SiMe3(NMe2) adsorbed on bare Mo(110), coverage 0.89 per nm², intact by rev-vdW-DF2 (remark: at best metastable, as a reacted form is lower in r2SCAN+rVV10) => d$_{min}$(N_ads-Mo_surf) 2.44 Å